{"compound": "interstitially incorporated Y in H-containing amorphous SiOCN (11% H)", "system": "in the 0 charge state, mean over the most stable site of each cell", "method": "r2SCAN", "remark": "this method missed its lab check; the glass is a bond-switching model; charge or spin leaves the guest in some cells", "distance from Y to its nearest atom [Å]": 2.08}